Simulation summary

Calculations on Rh3AgCu2Al2 (Pmmm) with r²SCAN yield a cell parameter a of 4.153 Å, a unit-cell parameter b of 4.254 Å, a c-axis length of 6.053 Å, a density of 9.279 g/cm^3, a mean nearest-neighbour distance of 2.551 Å and a minimum first-shell distance around Rh of 2.520 Å.